Simulation summary

When AgRhF4 [#15] is calculated with DFT (r2SCAN), the mean Bader charge (Ag) is 0.85 e, the mean Bader charge (Rh) is 1.64 e and the mean Bader charge (F) is -0.62 e.

When V2RuSi [#40] is calculated with DFT (r2SCAN), the mean Bader charge (V) is 0.83 e, the mean Bader charge (Ru) is -0.98 e and the mean Bader charge (Si) is -0.67 e.

We ran r²SCAN+U on CaFeCmO4 [Cmc21] and found that its mean Bader charge (Ca) is 1.58 e, its mean Bader charge (Fe) is 1.87 e, its mean Bader charge (Cm) is 2.07 e and its mean Bader charge (O) is -1.38 e.

When AuZnAl [#216] is calculated with DFT (r2SCAN), the mean Bader charge (Au) is -2.19 e, the mean Bader charge (Zn) is 0.41 e and the mean Bader charge (Al) is 1.78 e.

We ran r²SCAN+rVV10 on C12H11Fe2NO8S2 [P-1] and found that its mean Bader charge (N) is -1.23 e, its mean Bader charge (H) is 0.07 e, its mean Bader charge (Fe) is 0.80 e, its mean Bader charge (C) is 0.76 e, its mean Bader charge (O) is -1.20 e and its mean Bader charge (S) is -0.33 e.

When RbNpS2 [R-3m] is calculated with r²SCAN+rVV10, the mean Bader charge (Rb) is 0.79 e, the mean Bader charge (Np) is 1.88 e and the mean Bader charge (S) is -1.34 e.

When PaNbO5 [#17] is calculated with DFT (r2SCAN), the mean Bader charge (Pa) is 3.05 e, the mean Bader charge (Nb) is 2.85 e and the mean Bader charge (O) is -1.18 e.

When Rh3PtIn4 [#139] is calculated with DFT (r2SCAN), the mean Bader charge (Rh) is -0.66 e, the mean Bader charge (Pt) is -1.00 e and the mean Bader charge (In) is 0.75 e.

We ran DFT (r2SCAN) on Na2CaHfS4 [#10] and found that its mean Bader charge (Na) is 0.87 e, its mean Bader charge (Ca) is 1.49 e, its mean Bader charge (Hf) is 2.29 e and its mean Bader charge (S) is -1.38 e.

We ran DFT (r2SCAN) on AgAs [#19] and found that its mean Bader charge (Ag) is 0.13 e and its mean Bader charge (As) is -0.13 e.

When Lu3Mn3Ga2Si [#189] is calculated with DFT (r2SCAN), the mean Bader charge (Lu) is 1.51 e, the mean Bader charge (Mn) is 0.08 e, the mean Bader charge (Ga) is -1.63 e and the mean Bader charge (Si) is -1.52 e.

We ran DFT (r2SCAN) on La2PtAu3Ga4 [#115] and found that its mean Bader charge (La) is 1.66 e, its mean Bader charge (Pt) is -1.12 e, its mean Bader charge (Au) is -1.20 e and its mean Bader charge (Ga) is 0.35 e.